Calculated properties

DD-PBE0 run on N_O in amorphous Ga-Zn oxide (Ga:Zn = 5:1), 3-fold O site, pre-defect bonds to Ga of 1.83/1.86/1.93 Å (remark: a learned potential made the glass; not checked against measurements, and a related check on crystals missed; a single hole may be bound too weakly; one site in one model; includes a lasting rearrangement of the glass) finished: effective correlation energy U = 0.45 eV
TASK run on C dangling bond back-bonded to three Si atoms near the SiO2/4H-SiC(11-20) interface, Δz = 0.9 Å into 4H-SiC from interface 1 (remark: one site in one model; the same calculation in HSE06 failed its lab check) finished: effective correlation energy U (charge 0) = 1.85 eV
HSE06 (relaxed in HSE06) run on single N-for-O substitution in an amorphous oxide with cation composition In:Ga:Zn = 5:1:6, O site originally coordinated by two Zn at 1.90 and 1.93 Å and one In at 2.09 Å (remark: a learned potential made the glass; not checked against measurements, and a related check on crystals missed; one site in one model) finished: effective correlation energy U = 0.26 eV
HISS run on N_O in amorphous In-Ga oxide (In:Ga = 3:1), fourfold O site in the pristine host, with Ga at 1.97 Å and In at 2.12, 2.19 and 2.32 Å (remark: a learned potential made the glass; not checked against measurements, and a related check on crystals missed; a single hole may be bound too weakly; one site in one model) finished: effective correlation energy U = 0.23 eV
DD-PBE0 run on oxygen interstitial defect in a-In-Zn-O, In/Zn = 1/3, at a site where it rests at charge 0 as a peroxide ion, with O bonded to Zn at 2.07 Å, In at 2.28 Å, In at 2.41 Å, and O bonded to Zn at 2.05 Å, Zn at 2.10 Å, In at 2.22 Å (remark: a learned potential made the glass; not checked against measurements, and a related check on crystals missed; a single hole may be bound too weakly; one site in one model; includes a lasting rearrangement of the glass) finished: effective correlation energy U = -0.19 eV
HSE06 (relaxed in HSE06) run on oxygen interstitial defect in a-In-Ga-O, In/Ga = 1/5, site relaxing to a peroxide at q = 0, d(O–Ga) = 1.89 Å and d(O–In) = 2.19 Å on the first O, d(O–Ga) = 1.92, 1.99 Å on the second (remark: a learned potential made the glass; not checked against measurements, and a related check on crystals missed; one site in one model; a lower form of another sort isn't counted) finished: effective correlation energy U = -0.93 eV
HISS run on oxygen interstitial defect in a-In-Ga-O, In/Ga = 1/1, site geometry at q = 0: peroxide, O(1)–Ga 1.93, 1.94 Å, O(2)–Ga 1.98 Å, O(2)–In 2.15 Å (remark: a learned potential made the glass; not checked against measurements, and a related check on crystals missed; a single hole may be bound too weakly; one site in one model; includes a lasting rearrangement of the glass) finished: effective correlation energy U = -0.47 eV
HISS run on N_O in amorphous In-Zn oxide (In:Zn = 2:1), in place of an O atom that was bonded to four In atoms at 2.10, 2.18, 2.26 and 2.26 Å (remark: a learned potential made the glass; not checked against measurements, and a related check on crystals missed; a single hole may be bound too weakly; one site in one model) finished: effective correlation energy U = -0.36 eV
DFT-r2SCAN run on an O vacancy near the interface of amorphous Al2O3 on amorphous InGa3Zn2O8, 3.9 Å into the amorphous InGa3Zn2O8 from interface 2, at a site bonded to 2 Ga + 1 Zn (remark: one site in one model; a lower structure may be missing; the same calculation in HSE06 missed its lab check) finished: effective correlation energy U (charge +1) = -1.15 eV
DFT-HSE06 run on Ge dangling bond with two Ge and one O back bonds near the Ge(001)/Al2O3 interface, 0.2 Å deep in Ge, interface 2, bottom Ge(001)/Al2O3 interface (remark: one site in one model; this method failed its lab check on Si and SiC) finished: effective correlation energy U (charge 0) = -0.20 eV
HISS run on oxygen interstitial (O_i) in amorphous InGaZnO4, site of a peroxide dumbbell at defect charge 0, one O lying 1.88 Å from Ga and 1.98 Å from Zn, its partner 2.02 Å from Zn and 2.45 Å from In (remark: a learned potential made the glass; not checked against measurements, and a related check on crystals missed; a single hole may be bound too weakly; one site in one model; includes a lasting rearrangement of the glass) finished: effective correlation energy U = -0.41 eV
DD-PBE0 run on self-trapped-hole peroxide center with net charge +2 in amorphous Ga-Zn mixed oxide ([Ga]:[Zn] = 2:1), on atoms up to a few Å from a valence-band-edge O atom initially bound to Ga at 1.82 Å and to Zn at 1.90 and 1.94 Å (remark: a learned potential made the glass; not checked against measurements, and a related check on crystals missed; a single hole may be bound too weakly; one site in one model; a lower form of another sort isn't counted) finished: effective correlation energy U = -1.42 eV
DD-PBE0 run on N on O's site in amorphous In-Zn oxide (In:Zn = 1:5), mean over sites (remark: a learned potential made the glass; not checked against measurements, and a related check on crystals missed; a single hole may be bound too weakly) finished: effective correlation energy U = -0.29 eV
DFT-HSE06 run on nitrogen vacancy near the interface of (0001)-oriented Al0.25Ga0.75N with Al2O3, in Al0.25Ga0.75N, 1.5 Å from interface 1 on its Ga face (0001) facing Al2O3, bonded to 1 Al and 3 Ga (remark: one site in one model; the defect moves or rebonds away from this site; not converged with the cell's size; this method missed its lab check) finished: effective correlation energy U (charge +2) = -0.10 eV, effective correlation energy U (charge +1) = 2.60 eV
HISS run on an interstitial O2 molecule in amorphous In-Ga-Zn oxide (In:Ga:Zn = 3:2:1), at a site beside a void where it rests at charge 0 as a triplet O2 molecule, with O bonded to no metal, and O bonded to In at 2.39 Å (remark: a learned potential made the glass; not checked against measurements, and a related check on crystals missed; one site in one model) finished: effective correlation energy U = 0.37 eV
HSE06 (relaxed in HSE06) run on interstitial O2 in a-InGaZnO with In:Ga:Zn = 1:3:2, next to a void, where at charge 0 it settles as molecular O2 in the triplet state, both O atoms lacking bonds to metal cations (remark: a learned potential made the glass; not checked against measurements, and a related check on crystals missed; one site in one model) finished: effective correlation energy U = -0.02 eV
DFT-r2SCAN run on O interstitial near the amorphous HfO2/amorphous InGaZnO4 interface, 0.5 Å into the amorphous HfO2 from interface 1, bonded to 1 O + 1 Zn at charge +2, bonded to 1 Hf + 1 In + 1 Zn at charge -2 (remark: one site in one model; its depth differs with its charge; the same calculation in HSE06 missed its lab check) finished: effective correlation energy U (charge 0) = 1.43 eV
HSE06 (relaxed in HSE06) run on single N-for-O substitution in an amorphous oxide with cation composition In:Ga:Zn = 2:1:2, fourfold O site in the pristine host, with Zn at 1.96 Å and In at 2.10, 2.18 and 2.33 Å (remark: a learned potential made the glass; not checked against measurements, and a related check on crystals missed; one site in one model; may include the glass's own relaxation; includes a lasting rearrangement of the glass) finished: effective correlation energy U = -0.47 eV
DFT-r2SCAN run on silicon vacancy close to the Si(001)/Si3N4 interface, site with 4 bonded Si neighbours, 9.3 Å into Si from interface 2 (remark: one site in one model; a nearby site is lower; a lower state of another sort isn't counted; the defect moves or rebonds away from this site; the same calculation in HSE06 missed its lab check) finished: effective correlation energy U (charge 0) = 0.47 eV, effective correlation energy U (charge -1) = 0.21 eV, effective correlation energy U (charge -2) = 0.67 eV
DFT-r2SCAN run on peroxide O-O bond arising from self-trapping of holes (net charge +2) in the amorphous In2O3 network, on atoms at most a few Å from an O site at the VB maximum, starting In–O bond distances 2.05/2.07/2.08 Å (remark: a learned potential made the glass; not checked against measurements, and a related check on crystals missed; a single hole may be bound too weakly; one site in one model; includes a lasting rearrangement of the glass) finished: effective correlation energy U = -0.03 eV
HISS run on a Ga vacancy near the interface of Al2O3 on GaN(0001), 6.1 Å into the GaN from interface 1, the Ga face, (0001), of GaN against Al2O3, at a site bonded to 4 N (remark: one site in one model; the same calculation in HSE06 missed its lab check) finished: effective correlation energy U (charge -1) = 0.62 eV, effective correlation energy U (charge -2) = 0.41 eV
DD-PBE0 run on single N-for-O substitution in an amorphous oxide with cation composition In:Ga:Zn = 1:1:2, fourfold O site in the pristine host, with Ga at 1.88 Å and Zn at 2.02, 2.07 and 2.08 Å (remark: a learned potential made the glass; not checked against measurements, and a related check on crystals missed; a single hole may be bound too weakly; one site in one model; may include the glass's own relaxation; includes a lasting rearrangement of the glass) finished: effective correlation energy U = -0.02 eV
DFT-r2SCAN run on O at an interstitial site in amorphous In-Ga-Zn oxide (In:Ga:Zn = 1:4:1 at. ratio), at a site where it rests at charge 0 as a peroxide ion, with O bonded to Ga at 1.89 Å, In at 2.11 Å, and O bonded to Ga at 1.94 Å, Zn at 2.10 Å (remark: a learned potential made the glass; not checked against measurements, and a related check on crystals missed; a single hole may be bound too weakly; one site in one model) finished: effective correlation energy U = 0.06 eV
HISS run on O interstitial near the amorphous SiO2/amorphous InGaZnO4 interface, depth 6.2 Å in a-InGaZnO4 from interface 2, coordination: 1 In + 1 O + 1 Zn (q = +2), 2 Ga + 1 In + 1 Zn (q = -2) (remark: one site in one model; the defect moves or rebonds away from this site; the same calculation in HSE06 missed its lab check) finished: effective correlation energy U (charge 0) = 1.51 eV
DFT-r2SCAN run on oxygen interstitial (O_i) in amorphous Ga2O3, site that at defect charge 0 hosts a peroxo group, with two O–Ga bonds of 1.93 and 2.05 Å from one O and two of 1.85 and 2.02 Å from the other (remark: a learned potential made the glass; not checked against measurements, and a related check on crystals missed; a single hole may be bound too weakly; one site in one model) finished: effective correlation energy U = -0.47 eV
HSE06 (relaxed in HSE06) run on an interstitial O2 molecule in amorphous In-Ga-Zn oxide (In:Ga:Zn = 1:3:6), at a site beside a void where it rests at charge 0 as a triplet O2 molecule, with O bonded to no metal, and O bonded to no metal (remark: a learned potential made the glass; not checked against measurements, and a related check on crystals missed; one site in one model; includes a lasting rearrangement of the glass) finished: effective correlation energy U = -0.49 eV
HISS run on interstitial H near the interface of pseudomorphic Si0.75Ge0.25 on Si(001), 1.3 Å into the Si from interface 1, bonded to 2 Si at charge +1, bonded to 1 Si at charge -1 (remark: one site in one model; the same calculation in HSE06 missed its lab check) finished: effective correlation energy U (charge 0) = -0.26 eV
DFT-HSE06 run on peroxide-type STH defect (q = +2) in a-InGaZnO (In/Ga/Zn = 1/2/1), within a few Å of an O atom contributing to the VBM, initially fourfold coordinated by Ga (1.88 Å) and Zn (1.95, 2.00, 2.08 Å) (remark: a learned potential made the glass; not checked against measurements, and a related check on crystals missed; a single hole may be bound too weakly; one site in one model; includes a lasting rearrangement of the glass; a lower form of another sort isn't counted) finished: effective correlation energy U = -1.57 eV
DFT-HSE06 run on V_O near the interface of SiO2 on Si0.75Ge0.25(001), Si0.75Ge0.25 lattice-matched in plane to Si, distance to interface 1 = 2.7 Å, in a-SiO2, Si coordination number 2 (remark: one site in one model; not converged with the cell's size; this method missed its lab check) finished: effective correlation energy U (charge +1) = -2.31 eV
DFT-HSE06 run on N on O's site in amorphous In-Ga-Zn oxide (In:Ga:Zn = 1:1:4), at an O site originally bonded to Zn at 1.91 Å, Zn at 1.95 Å, Zn at 1.96 Å, In at 2.18 Å (remark: a learned potential made the glass; not checked against measurements, and a related check on crystals missed; a single hole may be bound too weakly; one site in one model) finished: effective correlation energy U = 0.54 eV
HISS run on H_i near the interface of Si0.5Ge0.5 pseudomorphically grown on Si(001), Δz = 6.8 Å into Si from interface 1, 2 Si bonded in the +1 state, 1 Si in the -1 state (remark: one site in one model; the same calculation in HSE06 missed its lab check) finished: effective correlation energy U (charge 0) = -0.26 eV
DFT-HSE06 run on an O vacancy near the interface of amorphous HfO2 on amorphous In2O3, 0.5 Å into the amorphous In2O3 from interface 2, at a site bonded to 1 Hf + 2 In (remark: one site in one model; a nearby site is lower; a lower state of another sort isn't counted; not converged with the cell's size; a lower structure may be missing; this method missed its lab check) finished: effective correlation energy U (charge +1) = -0.85 eV